Computed values

SrDy2O4 (No. 62) / r²SCAN shifted to the HSE06 gap (remark: 4f levels left out) / onset of direct absorption at 1 per μm 5.87 eV / calculated onset above band gap 0.65 eV / onset of direct absorption at 10 per μm 6.33 eV / direct absorption at 589 nm 0.00 per μm / efficiency of an ideal solar cell 0.5 μm thick by direct absorption 0.0 %
NiRuAs (P21/m) / r2SCAN meta-GGA / electrons per atom (filled shells, Ni 3d) 8.9 / band centre from the Fermi level (filled shells, Ni 3d) -2.24 eV / electrons per atom (filled shells, Ru 4d) 7.4 / band centre from the Fermi level (filled shells, Ru 4d) -2.47 eV / electrons per atom (filled shells, As 4s) 1.5 / band centre from the Fermi level (filled shells, As 4s) -13.04 eV
Yb5Si4 (Pnma) / r2SCAN meta-GGA / magnetisation 0.11 T / spin polarisation at Fermi level -98 %
starovaite (KCu5V3O13) / r2SCAN meta-GGA / energy above hull 12 meV/atom / cohesive energy 4.96 eV/atom / density 4.53 g/cm³
CaLaFeMoO6 (Pc) / r²SCAN+U / electron density of states mass 2.8 m_e / effective density of conduction states at 300 K 1.2e+20 per cm³ / distance to the next conduction band of its spin 0.00 eV / distance to the conduction bottom of the other spin 1.27 eV / hole mass 3.8 m_e / hole density of states mass 3.9 m_e
Y4MgAuZn2 (R-3m) / r2SCAN meta-GGA / absorption of a small sphere in water (400 to 700 nm) 19 μm²/μm³ / absorption of a small sphere in water (700 to 1350 nm) 7.4 μm²/μm³
RbGeF5 (No. 123) / r2SCAN meta-GGA / electrons per atom (filled shells, F 2p) 5.6 / band centre from the valence band top (filled shells, F 2p) -1.82 eV
Rh6PdPt (C2/m) / r2SCAN meta-GGA / nearest neighbours (Rh–Pd) 2.70 Å / nearest neighbours (Rh–Pt) 2.70 Å / nearest neighbours (Rh–Rh) 2.70 Å
HfAu (No. 129) / r2SCAN meta-GGA / states at the Fermi level 0.47 per eV per atom
potassium calcium iodide (KCaI3) (No. 63) / HSE06 hybrid DFT / calculated band gap 4.62 eV
Mg2TiSn (P4/mmm) / r2SCAN meta-GGA / mean Bader basin volume (Mg) 7.9 Å³ / mean Bader basin volume (Ti) 22.9 Å³ / mean Bader basin volume (Sn) 41.7 Å³
La4RhAg (C2/c) / r2SCAN meta-GGA / nearest neighbours (La–Rh) 2.79 Å / nearest neighbours (La–Ag) 3.24 Å
HoAl3 (No. 166) / r2SCAN meta-GGA / colour CIELAB (L*) 82 / colour CIELAB (a*) 0.00 / colour CIELAB (b*) -3 / colour CIELAB (C*) 3
GdCo12B6 (No. 166) / r2SCAN meta-GGA / nearest neighbours (Co–B) 2.01 Å / nearest neighbours (Gd–B) 3.01 Å
La3Mg2Rh3 (No. 193) / r2SCAN meta-GGA / formation energy -0.60 eV/atom
Ca3Ge4 (No. 176) / r2SCAN meta-GGA / energy above hull 13 meV/atom / cohesive energy 3.77 eV/atom / density 4.11 g/cm³